Formula  Space group  System  Functional  Remark  Result
hydroxylated alpha-Al2O3 (0001) carrying 15.3 × 10¹⁴ bridging OH/cm²  -  band of the C-H stretch of CH bonded to two C (5 modes per cell) at the reacting site after the step O-H* + SiPh(OMe)3 → O-SiPh(OMe)2* + MeOH, 1.4 nm² supercell  rev-vdW-DF2  not checked against measurements; the product may have lower forms  out-of-plane IR intensity per cell 3.1 km/mol
AlN  -  N_i–B_Al, charge 0, spin 1/2, about Cs symmetry, nucleus: Al with 4 N at 1.86 to 1.88 Å, 2.93 Å from the atom with the most spin  HSE06 hybrid DFT  the isotropic part lacks core polarization  a_iso(²⁷Al) -10.3 MHz; axial part b of the aluminum-27 hyperfine interaction (A∥ = A_iso + 2b) 0.51 MHz
a-InGaZnO (In:Ga:Zn = 1:2:1)  -  O atom (bonded to 1 In, 2 Ga and 1 Zn; 3.29 Å from the defect) at an O vacancy (charge +2; the missing O was bonded to 2 In, 1 Ga and 1 Zn; nearest metals In at 2.3 Å, In at 2.5 Å, Ga at 2.5 Å, Zn at 2.5 Å and In at 3.3 Å)  r2SCAN meta-GGA  such values missed their lab check; a learned potential made the glass  ¹⁷O quadrupole coupling C_Q (eQV_zz/h) -2.64 MHz; quadrupolar asymmetry parameter η_Q 0.41
4H-SiC(0001) surface with 1 ML OH (one per outermost Si atom)  -  ordered monolayer of the aminosilane C15H36N2Si (O-H* + R-SiMe2(NMe2) → O-SiMe2R* + HNMe2, R = 11-aminoundecyl), packing density 2.04 molecules/nm², 1 per supercell  BEEF-vdW on rev-vdW-DF2 geometries  not checked against measurements; on the hexagonally stacked one of this polytype's two terraces  grafting energy per molecule from the vapour onto the ungrafted surface (favourable when negative) -0.90 eV
wurtzite AlN(0001) sandwiched between short-circuited Ru(0001) electrodes  -  8 cation planes thick, hcp Ru strained to fit the film, abrupt single-domain model, with 2/3 N added for each outermost cation at its top interface, polarized toward the top interface  r2SCAN+rVV10  not checked against measurements; sensitive to the k-mesh in the reference capacitor  change in electron barrier height at the top interface relative to the stoichiometric interface -0.18 eV
non-crystalline In-Ga oxide of metal composition In:Ga = 2:1  -  Ga atom (bonded to 5 O; to 4 O without the defect; 2.42 Å from the defect) at interstitial H (charge -1; as a hydroxyl; nearest metals In at 2.4 Å, Ga at 2.4 Å, In at 2.6 Å, In at 2.6 Å and In at 3.1 Å)  HSE06 on r2SCAN geometries  such values missed their lab check; a learned potential made the glass; metals trap two of the electrons, and in HSE06 such forms are almost never as stable as charge +1; includes a lasting rearrangement of the glass  ⁷¹Ga quadrupolar coupling constant C_Q 18.9 MHz
β-Si3N4(0001) with 6.0 OH and 6.0 NH per nm²  -  band of the N-H stretch of hydrogen-bonded NH bonded to two Si (2 modes per cell) at the reacting site before the step O-H* + HfCl4 → O-HfCl3* + HCl, 1.5 nm² cell  rev-vdW-DF2  not checked against measurements  out-of-plane IR intensity per cell 20 km/mol
the reaction MoCl5* → MoCl4* + Cl* on Mo(321) precovered with 7.2 Cl per nm²  -  1.11 nm² cell  optB88-vdW//rev-vdW-DF2  the same calculation in rev-vdW-DF2 missed its lab check on clean surfaces' barriers; the barrier may be too high, as the path starts above the reactants' lowest state; the layer rearranges into a higher form than its reference, and a lower one may exist; any barrier to entering the layer is left out; no saddle was found on the path  E_a,app along the proposed path (gas-phase reactant as reference) -2.25 eV
Ge(111) surface with each topmost Ge atom bonded to one H atom  -  etch step (*Ge)SiH(OH)2 → *GeH + Si(OH)2(g) (Si(OH)2 leaving), 1.25 nm² supercell  r2SCAN+rVV10  -  ZPE correction to the reaction energy, separated products -0.08 eV
dissociation of Ru(acac)3* into Ru(acac)2* and acac* on Ru(10-15) with 5.9 preadsorbed O atoms per nm²  -  1.69 nm² cell, acac: acetylacetonate  RPBE//rev-vdW-DF2  the layer rearranges into a higher form than its reference, and a lower one may exist; the search may have missed a lower arrangement of the layer; the reactant is unbound in this method, so this means little  activation barrier relative to the adsorbed reactant 0.50 eV
reaction in water of the HF2⁻ anion with the silicon nitride model compound Si(NHSiH3)(OH)2-NHSiH3 to break the Si–N bond  -  3 added explicit waters, c(etchant) = 1 mol/L, along the associative path  ωB97M-V/SMD//B3LYP-D4  this method missed its lab check  G(TS3, Si-N breaking) − ΣG(isolated reactants) at 25 °C 5.4 kJ mol⁻¹
dimer-reconstructed Si(100)-(2×1) surface with each dimer atom capped by one H  -  etch step I(g) → I (on its neighbour Si and a further Si), with the surface's Si-Si parted (the first reaction of I• near the Si-Si back bond of (*Si)2(*SiH)SiI), surface unit cell of 1.18 nm²  rev-vdW-DF2//r2SCAN+rVV10  r2SCAN+rVV10 missed its lab check on barriers; a barrierless path may exist; a lower path may exist; another bond may react more easily; semilocal DFT tends to lower or remove radicals' barriers; the saddle may be that of another motion; without the halogen atom's spin-orbit coupling  transition state energy with respect to the separated reactants -0.38 eV
TS2 for aqueous cleavage of the Si-Si bond of SiH(SiH3)2-SiH3 (silicon cluster model) by HF2⁻  -  no further explicit waters, etchant at 1 mol/L, direct path with no adduct; at this point: H transfer  ωB97M-V/SMD//B3LYP-D4  -  Si-Si Wiberg bond order (bond to the leaving group) 0.04; IAO atomic charge at the Si centre 0.70 e; IAO-derived partial atomic charge on the Si being displaced 0.05 e
rutile (TiO2)  -  Ir_Ti, charge 0, spin 1/2, about C2h symmetry, nucleus: O with 3 Ti at 1.94 to 1.99 Å, 4.08 Å from the atom with the most spin, mean of 4 alike  HSE06 hybrid DFT  -  smallest-magnitude principal value of the ¹⁷O hyperfine tensor -0.03 MHz; ¹⁷O A-tensor eigenvalue of intermediate magnitude -0.07 MHz; largest-magnitude principal value of the ¹⁷O hyperfine tensor -1.85 MHz; core-polarization contribution to the ¹⁷O isotropic hyperfine coupling constant 0.38 MHz
initially bare rutile SnO2(110), after replacing 2.3 O per nm² by 2 F each  -  1.29 nm² cell  r2SCAN+rVV10  sensitive to the slab's thickness  change in vacuum level on surface modification, aligned to the potential in the slab interior 0.83 eV
amorphous In-Ga-Zn oxide (In:Ga:Zn = 3:2:1)  -  O atom (bonded to 3 In and 1 Ga; 2.46 Å from the defect) at an O vacancy with one H 2.8 Å away (charge -1; as H on metal; the missing O was bonded to 4 In; the metals nearest to the vacant site are In at 1.7 Å, In at 2.0 Å, In at 2.2 Å, In at 2.4 Å and Ga at 3.4 Å)  r2SCAN meta-GGA  not checked against measurements; a learned potential made the glass; it may ionize in a larger cell; metals trap two of the electrons, and in HSE06 such forms are almost never as stable as charge +1; without the cell's charged background, about 0.2 eV higher per unit of positive charge; with the core hole its sign may differ  initial-state contribution to the O 1s binding energy shift from the average over O atoms in the defect-free film 0.03 eV; initial-state oxygen 1s core-electron binding energy minus that of the same atom without the defect 0.46 eV
monoclinic HfO2  P21/c  F_i–Ca_Hf, M_tot = 1 μ_B at q = -2, M_tot = 0 μ_B at q = -3, metastable state at q = -2  DD-r2SCAN  one charge is never the lowest (negative U); such barriers missed their lab check, and real ones can be far lower  classical activation energy for electron capture at charge -2, from the CC diagram 0.83 eV; electron capture barrier from Marcus theory (initial charge state -2) 1.03 eV
amorphous ZrF4  -  reaction Zr(CO)2* + 4 F* → Zr vacancy + ZrF4(CO)2(g) at a top Zr atom (originally bonded to 6 F), 1.39 nm² cell  ωB97M-V//r2SCAN+rVV10  not checked against measurements; one site of one small amorphous model  energy to desorb the etch product 3.10 eV
alpha-quartz SiO2  P3221  H_i–F_O, total spin moment of 1 μB in the +1 charge state and 0 μB in the 0 charge state  r2SCAN meta-GGA  one charge is never the lowest (negative U)  ΔQ (+1/0) 5.55 amu^½ Å; maximum ionic displacement between the +1 and 0 charge states 0.72 Å
Mn impurity at the coincidence-matched Ir(111)/Ta(110) (bcc) heterointerface  -  1 solute per 0.77 nm², 6:5 surface unit cell match, twist angle 19.5°, Ta strain 0.8% and -1.3%  DFT (PBEsol)  the same calculation in r2SCAN missed its lab check; an idealized interface, with no sites tried inside the Ta; the conductor would break within itself first  Δ(2γ_int) per solute atom in the Rice-Wang model, solute on the Ir fracture surface (negative = embrittling) -0.24 eV
a-InGaZnO (In:Ga:Zn = 2:3:1)  -  O atom (bonded to 1 In and 2 Ga; 2.86 Å from the defect) at interstitial H (charge -1; as a hydroxyl; nearest metals Zn at 2.4 Å, In at 2.5 Å, In at 2.5 Å, Ga at 2.7 Å and Ga at 2.7 Å)  HSE06 on r2SCAN geometries  such values missed their lab check; a learned potential made the glass; metals trap two of the electrons, and in HSE06 such forms are almost never as stable as charge +1  ¹⁷O quadrupole coupling C_Q (eQV_zz/h) 5.71 MHz
amorphous InGaZnO4 (cooled at 3 K/ps)  -  Zn atom (bonded to 4 O at 1.94 to 2.09 Å), defect-free, quenched sample 6  r2SCAN with semicore states  such values missed their lab check; a learned potential made the glass; the sign means little, as η is near 1  C_Q(⁶⁷Zn) -13.2 MHz
Si–Sb bond rupture of SiF3–SbH2, a Si:Sb cluster model, by water-solvated OH⁻  -  3 added explicit waters, c(etchant) = 1 mol/L, along the associative path  r2SCAN-D4/SMD//B3LYP-D4  this method missed its lab check; no saddle was found, so a constrained structure stands in for it  relative Gibbs energy of TS1 (Si-O bond forming and H transfer, 25 °C, separated reactants taken as zero) 33.8 kJ mol⁻¹
loss of the CH3NC(CH3)NCH2 ligand from Ni(CH3NC(CH3)NCH2)* to give Ni* + CH3NC(CH3)NCH2* on the Al termination of Ni2Al3(10-11)  -  -  harmonic transition-state theory on r2SCAN+rVV10//rev-vdW-DF2  the same calculation in rev-vdW-DF2 missed its lab check on barriers; the saddle has no imaginary mode on a rigid slab; a lower minimum than the products' lies just after the saddle  log10 of the site-normalized backward rate constant in s⁻¹ at unit coverages, 300 °C 4.7